Compound; Method; Formation energy from the elements [eV per atom]; expt.
L12 Rh3Th; LDA; -0.7; formation enthalpy -321.7 kJ/mol (cubic, 298 K)